{"formula": "Ca₃YSn₁₂", "sg": "P4/mmm", "xc": "r2SCAN meta-GGA", "real relative permittivity (n² − k²) at 633 nm": -30, "ε2 at 633 nm": 22}
{"formula": "MgPt₇", "sg": "Fm3̄m", "xc": "r2SCAN meta-GGA", "real relative permittivity (n² − k²) at 633 nm": -21, "ε2 at 633 nm": 16}
{"formula": "TiCuAgZn", "sg": "F-43m", "xc": "r2SCAN meta-GGA", "real relative permittivity (n² − k²) at 633 nm": -0.55, "ε2 at 633 nm": 15}
{"formula": "CsCl-type GdCu", "xc": "r2SCAN meta-GGA", "real relative permittivity (n² − k²) at 633 nm": -4.0, "ε2 at 633 nm": 8.4}
{"formula": "CaGeSi", "sg": "R3̄m", "xc": "r2SCAN meta-GGA", "real relative permittivity (n² − k²) at 633 nm": 19, "ε2 at 633 nm": 8.9}
{"formula": "Sc₂HfNi₄Si₄", "sg": "Immm", "xc": "r2SCAN meta-GGA", "real relative permittivity (n² − k²) at 633 nm": 4.7, "ε2 at 633 nm": 19}
{"formula": "Ni20Ga3B6", "sg": "Fm-3m", "xc": "r2SCAN meta-GGA", "real relative permittivity (n² − k²) at 633 nm": -5.7, "ε2 at 633 nm": 19}
{"formula": "Fe₆RhSi", "sg": "P4/mmm", "xc": "r2SCAN meta-GGA", "real relative permittivity (n² − k²) at 633 nm": -7.4, "ε2 at 633 nm": 24}
{"formula": "Mg₂Zn₅Ga₃", "sg": "Ibam", "xc": "r2SCAN meta-GGA", "real relative permittivity (n² − k²) at 633 nm": -12, "ε2 at 633 nm": 35}
{"formula": "ordered Ba₀.₅Ca₀.₅Au", "sg": "P4/mmm", "xc": "r2SCAN meta-GGA", "real relative permittivity (n² − k²) at 633 nm": -3.0, "ε2 at 633 nm": 4.7}
{"formula": "NiPdPt₂", "sg": "R3̄m", "xc": "r2SCAN meta-GGA", "real relative permittivity (n² − k²) at 633 nm": -15, "ε2 at 633 nm": 22}
{"formula": "YCI", "sg": "C2/m", "xc": "r2SCAN+rVV10", "real relative permittivity (n² − k²) at 633 nm": 2.7, "ε2 at 633 nm": 0.75}
{"formula": "Ti3MoPt", "sg": "Cmcm", "xc": "r2SCAN meta-GGA", "real relative permittivity (n² − k²) at 633 nm": 2.2, "ε2 at 633 nm": 37}
{"formula": "MgCuSi", "sg": "Imm2", "xc": "r2SCAN meta-GGA", "real relative permittivity (n² − k²) at 633 nm": 9.3, "ε2 at 633 nm": 22}
{"formula": "Y₂CoInC", "sg": "P4/mmm", "xc": "r2SCAN meta-GGA", "real relative permittivity (n² − k²) at 633 nm": 0.86, "ε2 at 633 nm": 19}
{"formula": "LaMg₃Ag₂", "sg": "C2/m", "xc": "r2SCAN meta-GGA", "real relative permittivity (n² − k²) at 633 nm": -11, "ε2 at 633 nm": 14}
{"formula": "Mn2Ru4GaGe", "sg": "R-3m", "xc": "r2SCAN meta-GGA", "real relative permittivity (n² − k²) at 633 nm": 9.3, "ε2 at 633 nm": 27}
{"formula": "MgPdAuZn", "sg": "Pmmm", "xc": "r2SCAN meta-GGA", "real relative permittivity (n² − k²) at 633 nm": -9.4, "ε2 at 633 nm": 9.5}
{"formula": "Ag₂SeBr₅", "sg": "Cmcm", "xc": "r2SCAN+rVV10", "real relative permittivity (n² − k²) at 633 nm": 7.9, "ε2 at 633 nm": 2.9}
{"formula": "Sc₄Ru₃Sn", "sg": "R3̄m", "xc": "r2SCAN meta-GGA", "real relative permittivity (n² − k²) at 633 nm": -0.63, "ε2 at 633 nm": 14}
{"formula": "La₅P₄Te", "sg": "Immm", "xc": "r2SCAN+rVV10", "real relative permittivity (n² − k²) at 633 nm": 9.9, "ε2 at 633 nm": 6.7}
{"formula": "TiV4Ru5", "sg": "P4/mmm", "xc": "r2SCAN meta-GGA", "real relative permittivity (n² − k²) at 633 nm": 11, "ε2 at 633 nm": 35}
{"formula": "Rh₂AgZn₃", "sg": "P4/mmm", "xc": "r2SCAN meta-GGA", "real relative permittivity (n² − k²) at 633 nm": -4.3, "ε2 at 633 nm": 20}
{"formula": "Pd₁₂Al₃Sb", "sg": "P4/mmm", "xc": "r2SCAN meta-GGA", "real relative permittivity (n² − k²) at 633 nm": -4.1, "ε2 at 633 nm": 29}
{"formula": "Ti₄SnC₂S", "sg": "P6̄m2", "xc": "r2SCAN meta-GGA", "real relative permittivity (n² − k²) at 633 nm": 1.3, "ε2 at 633 nm": 18}
{"formula": "SrPdIn₂Ge", "sg": "I4mm", "xc": "r2SCAN meta-GGA", "real relative permittivity (n² − k²) at 633 nm": 8.4, "ε2 at 633 nm": 27}
{"formula": "Mg₂Rh₉Zn", "sg": "P4/mmm", "xc": "r2SCAN meta-GGA", "real relative permittivity (n² − k²) at 633 nm": -26, "ε2 at 633 nm": 23}
{"formula": "MgAg₂Ga₂", "sg": "C2/m", "xc": "r2SCAN meta-GGA", "real relative permittivity (n² − k²) at 633 nm": -19, "ε2 at 633 nm": 21}
{"formula": "Ca₂Ag₂Si", "sg": "C2/c", "xc": "r2SCAN meta-GGA", "real relative permittivity (n² − k²) at 633 nm": -6.1, "ε2 at 633 nm": 19}
{"formula": "CaMg6Zn6", "sg": "Immm", "xc": "r2SCAN meta-GGA", "real relative permittivity (n² − k²) at 633 nm": -26, "ε2 at 633 nm": 21}
{"formula": "Ho₅Rh₃", "sg": "P6₃/mcm", "xc": "r2SCAN meta-GGA", "real relative permittivity (n² − k²) at 633 nm": -0.88, "ε2 at 633 nm": 19}
{"formula": "MgPt5Au2", "sg": "I4/mmm", "xc": "r2SCAN meta-GGA", "real relative permittivity (n² − k²) at 633 nm": -14, "ε2 at 633 nm": 26}